Simulation summary

Within r2SCAN with HSE06 band edges, H at the Si position in FeSi-type ruthenium monosilicide (under the most favourable growth conditions for the dopant, Δμ_H = -0.71 eV and Δμ_Si = -1.32 eV relative to the elemental phases) (remark: an unsure finite-size correction; not checked against measurements) is found to have a defect formation energy ΔH_D,q (q = -2, E_F = E_V) of 2.77 eV, a defect formation energy ΔH_D,q (q = -3, E_F = E_V) of 3.29 eV and a midgap formation energy of 2.03 eV.

Within HSE06 on r2SCAN geometries, an O atom (bonded to 1 In and 2 Ga; 3.97 Å from the defect) at interstitial H (charge +1; as a hydroxyl; nearest metals Ga at 2.4 Å, In at 2.5 Å, In at 2.7 Å, In at 2.9 Å and In at 3.0 Å) in amorphous InGaZnO4 (remark: such values missed their lab check; a learned potential made the glass) is found to have a C_Q (e²qQ/h) of ¹⁷O of 3.74 MHz.

Within RPBE//r2SCAN+rVV10, the etch step (*Ge)(*GeH)2GeH + MeOH(g) → (*Ge)(*GeH)2Ge(OCH3) + H2(g) (MeOH replacing H) on Ge(110) with a monolayer of H (one on each outermost Ge atom) (1.36 nm² surface cell) (remark: r2SCAN+rVV10 missed its lab check on barriers) is found to have an activation energy E_a with respect to the adsorbed reactant state of 1.89 eV, a barrier height relative to the separated reactants of 1.98 eV, a transition-state energy relative to the adsorbed products of 1.82 eV and an overall energy barrier (largest increase from any state to a subsequent one, including desorption) of 1.98 eV.

Within PBE0-D3(BJ)//ωB97X-D3(BJ), the gas-phase dissociative ionization e⁻ + GaMe2Br → GaMeBr⁺ + CH3 + 2 e⁻ (remark: not checked against measurements) is found to have a minimum energy thermochemically required for the reaction at 0 K of 9.94 eV.

the gas-phase reaction La(iPr)3 → La(iPr)2 + iPr was studied in a collision-limit estimate on CCSD(T)//PBE0-D3(BJ) (remark: not checked against measurements; the program warned about an electronic state), where its upper bound on log10(k∞/s⁻¹) at 200 °C equals -7.4, its upper bound on log10(k∞/s⁻¹) at 300 °C equals -2.6 and its upper bound on log10(k∞/s⁻¹) at 400 °C equals 0.8.

Si/C co-substituted wurtzite Al0.75Sc0.25N (8.33% of cation sites Si, 8.33% of anion sites C) (fully relaxed, single Al32Sc12Si4C4N44 SQS, single domain) was studied in HSE06 (remark: the same calculation in r2SCAN+rVV10 missed its lab check), where its piezoelectric charge coefficient (d33) equals 16.1 pm/V, its piezoelectric charge coefficient (d31) equals -5.7 pm/V, its piezoelectric charge coefficient (d15) equals -2.1 pm/V and its d33,f of a substrate-clamped film along the c axis equals 10.11 pm/V.

ZnO (space group P63mc) doped with 1.2×10²¹ cm⁻³ Ti (2.78% of the Zn sublattice) (neutral dopants arranged periodically, fixed undoped r2SCAN cell, without spin-orbit interaction) was studied in LAK on r2SCAN geometries (remark: not checked against measurements), where its impurity scattering potential for electrons (rms matrix element times cell volume) at q = 0.60 Å⁻¹ and 1.05 eV from the conduction band edge equals 18 eV Å³.

Au_Al–V_Al defect complex in cubic purple plague (space group Fm-3m) was studied in RPBE (remark: the same calculation in r2SCAN missed its lab check on diffusion in compounds), where its E_f,eff (300 °C, stoichiometric composition) equals 2.32 eV.

Within RPBE-D3//r2SCAN+rVV10, SiHMe3 adsorbed on amorphous Si3N4 with 4.3 NH2 and 4.3 NH per nm² (coverage 0.86 per nm², reacted: split into SiC3H9 (on N) and H (on Si), 1 Si-H bond opened) (remark: not checked against measurements; one small patch, and a learned potential made the glass; the surface is metastable, as it has a lower form; other products may be lower) is found to have a reactive adsorption energy from the gas (negative if exothermic) of -0.65 eV.

Within r2SCAN+rVV10, the reaction SiH3CH3(g) → SiH3* + CH3* (dissociative adsorption; SiH3 goes to the Ge atom and CH3 to the Si atom) at the two atoms of one dimer (bare Si and bare Ge) on otherwise H-covered Si(001)-2×1 (2.36 nm² cell) is found to have a d(Si-Ge) of the new bond, product of 2.37 angstrom and a d(C-Si) of the new bond, product of 1.88 angstrom.

the reaction Sc(C2H5)Cp2* → Sc(C2H4)Cp2* + H* on Al/Sc-terminated Al3Sc(111) was studied in harmonic transition-state theory on optB88-vdW//rev-vdW-DF2 (remark: the same calculation in rev-vdW-DF2 missed its lab check on barriers), where its log10 of the rate constant of the forward reaction in s⁻¹ at 200 °C equals 5.5, its log10 of the rate constant of the forward reaction in s⁻¹ at 300 °C equals 7.0, its log10 of the rate constant of the forward reaction in s⁻¹ at 400 °C equals 8.1 and its log10 k_b (s⁻¹ per site, unit coverages) at 300 °C equals 4.7.

a nonpolar o-phase (Pbcn) ZrO2 (100) film with 4 layers of metal ions and vacuum on both sides (indices based on a 5.0 × 5.6 × 5.2 Å unit cell, bare surfaces) was studied in r2SCAN+rVV10 (remark: not checked against measurements; the Pbcn crystal isn't quite a minimum; the film left that phase as it relaxed, and what it became depends on the search), where its cation-plane spacing d(1–2), numbered from the outermost plane, mean of top and bottom equals 2.196 angstrom and its cation-plane spacing d(2–3), numbered from the outermost plane, mean of top and bottom equals 2.769 angstrom.

the gas-phase ion-pair formation e⁻ + Ru(chd)(CO)3 → Ru(CO)3⁻ + chd⁺ + e⁻ (chd: 1,3-cyclohexadiene) was studied in ωB97M-V//ωB97X-D3(BJ) (remark: not checked against measurements), where its minimum energy thermochemically required for the reaction at 0 K equals 9.13 eV.

rock-salt MgO ((001) film at +1% biaxial strain, space group I4/mmm, pseudocubic axes a ≤ b, single domain at 0 K and fixed strain) was studied in PBEsol (remark: not checked against measurements; r2SCAN+rVV10 misses the rise in permittivity seen in real (Be,Mg)O films), where its average static dielectric constant equals 10.7, its out-of-plane static dielectric constant equals 9.23, its a-axis static dielectric constant equals 11.4, its zero-frequency dielectric constant for E ∥ b equals 11.4 and its static relative permittivity along the c axis equals 9.23.

Within ωB97X-D3(BJ), gaseous Nb(NH2)5 (name: pentaamidoniobium) is found to have a zero-point energy E_ZP of 3.464 eV.

Within transition-state theory on rev-vdW-DF2//r2SCAN+rVV10, bis(ethylcyclopentadienyl)ruthenium adsorbed on a full inhibitor layer of butylamine (bound by BuNH2 → C4H10N* + ½ H2; 5.6 per nm²) on bare TiN(100) (1.78 nm² cell, gas at 10 Pa) (remark: not checked against measurements; its electronic state is in doubt; with estimated vibrations) is found to have a common logarithm of the fraction of sites occupied by the intact molecule at equilibrium at 250 °C, disregarding reactions of -11.1.